DFT results

Compound; Space group; System; Functional; Remark; Result; measured
B2 TiIr; -; -; r2SCAN; -; "ρ 13.34 g/cm^3; average nearest-neighbour interatomic distance 2.687 angstrom; lattice parameter a 3.103 angstrom; minimum Ir–neighbor distance d_min 2.687 angstrom"; -
rhombohedral CoIr3Sb4Te4; R3; -; HSE06; -; "ρ 10.51 g/cm^3; average nearest-neighbour interatomic distance 2.608 angstrom; lattice parameter a 8.997 angstrom; c 11.04 angstrom; average distance from Ir to its 6 nearest neighbors 2.651 angstrom; average distance from Co to its 6 nearest neighbors 2.592 angstrom"; -
monoclinic HfZr2N (hafnium zirconium nitride); C2; -; r2SCAN; -; "ρ 8.648 g/cm^3; average nearest-neighbour interatomic distance 2.250 angstrom; lattice parameter a 5.609 angstrom; unit cell dimension b 9.790 angstrom; c 5.245 angstrom; lattice parameter β (conventional cell) 90.79 degrees"; -
fluorite-type germanium oxide; -; -; HSE06; -; "ρ 6.587 g/cm^3; average nearest-neighbour interatomic distance 2.046 angstrom; lattice parameter a 4.725 angstrom; minimum Ge–neighbor distance d_min 2.046 angstrom"; GeO2 (tetragonal, P42/mnm): density = 6.28 g/cm³ (single crystal)
monoclinic CsScSe2 (cesium scandium selenide); C2/c; -; r2SCAN; -; "ρ 3.546 g/cm^3; average nearest-neighbour interatomic distance 2.876 angstrom; lattice parameter a 8.364 angstrom; unit cell dimension b 12.54 angstrom; c 6.658 angstrom; lattice parameter β (conventional cell) 115.7 degrees"; -
Ge5C3; R3m; -; r2SCAN; -; "ρ 5.383 g/cm^3; average nearest-neighbour interatomic distance 1.927 angstrom; lattice parameter a 3.158 angstrom; c 42.77 angstrom; average distance from the Ge site to its first coordination shell 2.275 angstrom"; -
Pd3CuZn2; P4/mmm; -; r2SCAN; -; "ρ 10.42 g/cm^3; average nearest-neighbour interatomic distance 2.598 angstrom; lattice parameter a 3.039 angstrom; c 8.863 angstrom; average of the 9 shortest interatomic distances from the Zn site 2.644 angstrom"; -
orthorhombic Hg2Mg2STe2Se; Amm2; -; r2SCAN; -; "ρ 5.632 g/cm^3; average nearest-neighbour interatomic distance 2.618 angstrom; lattice parameter a 4.432 angstrom; unit cell dimension b 8.880 angstrom; c 12.23 angstrom; average of the 4 shortest interatomic distances from the Hg site 2.738 angstrom"; -
hexagonal La-Ag-Cu-Ga compound LaAgCuGa3; P-6m2; -; r2SCAN; -; "ρ 7.750 g/cm^3; average nearest-neighbour interatomic distance 2.720 angstrom; lattice parameter a 5.513 angstrom; c 4.229 angstrom; average of the 8 shortest interatomic distances from the Ga site 2.702 angstrom"; -
tetragonal LaTeO; I4/mmm; -; r2SCAN; -; "ρ 6.121 g/cm^3; average nearest-neighbour interatomic distance 2.526 angstrom; lattice parameter a 4.235 angstrom; c 17.09 angstrom; average distance from the Te site to its first coordination shell 2.730 angstrom"; -
NaMoIn2F6; Fm-3m; -; HSE06; -; "ρ 4.670 g/cm^3; average nearest-neighbour interatomic distance 2.282 angstrom; lattice parameter a 8.698 angstrom; average of the 12 shortest interatomic distances from the In site 3.077 angstrom"; -
tetragonal Ti4Nb3MoN4 (titanium niobium molybdenum nitride); I4mm; -; r2SCAN; -; "ρ 6.861 g/cm^3; average nearest-neighbour interatomic distance 2.035 angstrom; lattice parameter a 4.416 angstrom; c 15.44 angstrom; mean shortest distance from Mo to any other atom 2.050 angstrom; mean shortest distance from Nb to any other atom 2.087 angstrom"; -
cubic Ru-Pt compound RuPt; Pm-3m; -; r2SCAN; -; "ρ 16.62 g/cm^3; average nearest-neighbour interatomic distance 2.679 angstrom; lattice parameter a 3.093 angstrom; average of the 8 shortest interatomic distances from the Pt site 2.679 angstrom"; -
L12 Pt3Cd; -; +0.8% isotropic strain within the (001) plane; r2SCAN; -; "ρ 17.97 g/cm^3; average nearest-neighbour interatomic distance 2.826 angstrom; shortest Pt–neighbor distance in the first coordination shell 2.826 angstrom; longest Pt–X distance (X = first-shell neighbor) 2.854 angstrom; lattice strain perpendicular to the (001) planes -1.137 %"; -
orthorhombic CaZn4SeTe4; Imm2; -; r2SCAN; -; "ρ 4.944 g/cm^3; average nearest-neighbour interatomic distance 2.648 angstrom; lattice parameter a 4.339 angstrom; unit cell dimension b 4.344 angstrom; c 31.75 angstrom; average of the 4 shortest interatomic distances from the Ca site 3.016 angstrom"; -
In4Sb3Bi; P-43m; +4.5% biaxial strain in the (001) plane; r2SCAN; -; "ρ 5.737 g/cm^3; average nearest-neighbour interatomic distance 2.894 angstrom; shortest In–neighbor distance in the first coordination shell 2.886 angstrom; longest In–X distance (X = first-shell neighbor) 2.939 angstrom; lattice strain perpendicular to the (001) planes -5.051 %"; -
cubic CH4 (methane); I-43m; P = 2 GPa; HSE06+D3; doubtful: the pseudopotential, basis or grid may have caused an error; ρ 0.727 g/cm^3; -
zinc-blende ZnS; F-43m; +1% biaxial strain in the (110) plane; r2SCAN; -; "ρ 4.089 g/cm^3; average nearest-neighbour interatomic distance 2.339 angstrom; shortest S–neighbor distance in the first coordination shell 2.339 angstrom; longest S–X distance (X = first-shell neighbor) 2.346 angstrom; lattice strain perpendicular to the (110) planes -0.747 %"; unstrained ZnS (sphalerite, F-43m): density = 4.079 g/cm³
orthorhombic Ga3B2Sb5; Imm2; -; r2SCAN; -; "ρ 5.786 g/cm^3; average nearest-neighbour interatomic distance 2.408 angstrom; lattice parameter a 4.058 angstrom; unit cell dimension b 20.32 angstrom; c 5.844 angstrom; average distance from the Sb site to its first coordination shell 2.441 angstrom"; -
orthorhombic MoWNb2S4Se4; Pmm2; -; r2SCAN+D3(BJ); -; "ρ 6.309 g/cm^3; average nearest-neighbour interatomic distance 2.495 angstrom; lattice parameter a 3.318 angstrom; unit cell dimension b 12.56 angstrom; c 5.747 angstrom; average distance from Mo to its 6 nearest neighbors 2.530 angstrom"; -
tetragonal SrMgBiH (strontium magnesium bismuth hydride); P4/nmm; -; r2SCAN; -; "ρ 5.524 g/cm^3; average nearest-neighbour interatomic distance 2.747 angstrom; lattice parameter a 4.560 angstrom; c 9.307 angstrom; average of the 4 shortest interatomic distances from the Sr site 2.557 angstrom"; -
cubic Ce-Ag-Cd compound CeAg2Cd; Fm-3m; -; PBEsol; -; "ρ 9.119 g/cm^3; average nearest-neighbour interatomic distance 3.025 angstrom; lattice parameter a 6.987 angstrom; average of the 8 shortest interatomic distances from the Cd site 3.025 angstrom"; -
trigonal Al2Tl2OSe3; P3m1; -; r2SCAN; -; "ρ 7.189 g/cm^3; average nearest-neighbour interatomic distance 2.594 angstrom; lattice parameter a 3.588 angstrom; c 14.82 angstrom; average of the 3 shortest interatomic distances from the O site 2.248 angstrom"; -
Ti2Si; P63/mmc; -; r2SCAN; -; "ρ 4.581 g/cm^3; average nearest-neighbour interatomic distance 2.586 angstrom; lattice parameter a 4.421 angstrom; c 5.304 angstrom; minimum Ti–neighbor distance d_min 2.552 angstrom"; -